Computed values

PBEsol on HSE06 geometries run on beta-Ga2O3, zirconium-lithium pair (Zr_Ga–Li_Ga), charge +1, spin 1, on the Ga site with 4 O at a mean 1.84 Å and the Ga site with 6 O at a mean 2.00 Å, about C1 symmetry, nucleus: Ga with 4 O at 1.81 to 1.89 Å, 3.54 Å from the atom with the most spin (remark: the isotropic part lacks core polarization) finished: ⁶⁹Ga isotropic hyperfine coupling = -36.2 MHz, anisotropic part (A∥ − a_iso)/2 of the ⁶⁹Ga hyperfine interaction = 0.72 MHz
DD-PBE0 on HSE06 geometries run on cubic AsGa, sulfur-nitrogen pair (S_As–N_As), charge 0, spin 1/2, about Cs symmetry, nucleus: Ga with 4 As at 2.45 to 2.47 Å, 4.36 Å from the atom with the most spin, mean of 2 alike (remark: this charge is never the stable one; probably depends on the cell's size; the isotropic part lacks core polarization) finished: ⁶⁹Ga isotropic hyperfine coupling = 86.0 MHz, anisotropic part (A∥ − a_iso)/2 of the ⁶⁹Ga hyperfine interaction = 2.39 MHz
r2SCAN on HSE06 geometries run on wurtzite GaN (P63mc), As on N's site next to Ca on Ga's site, charge 0, spin 1/2, about C3v symmetry, nucleus: Ga with 4 N at 1.96 to 1.97 Å, 3.12 Å from the atom with the most spin (remark: the isotropic part lacks core polarization; in a test radical the isotropic part was over 25% off the all-electron value) finished: ⁶⁹Ga isotropic hyperfine coupling = -12.0 MHz, anisotropic part (A∥ − a_iso)/2 of the ⁶⁹Ga hyperfine interaction = 0.22 MHz
r2SCAN on HSE06 geometries run on zinc blende GaP, vacancy-silicon pair (V_P–Si_Ga), charge -1, spin 1/2, about C1 symmetry, nucleus: Ga with 3 P at 2.40 to 2.55 Å and 1 Ga at 2.69 Å, 3.45 Å from the atom with the most spin (remark: a lower, rearranged state exists; the isotropic part lacks core polarization; in a test radical the isotropic part was over 25% off the all-electron value) finished: ⁶⁹Ga isotropic hyperfine coupling = 225 MHz, anisotropic part (A∥ − a_iso)/2 of the ⁶⁹Ga hyperfine interaction = 7.50 MHz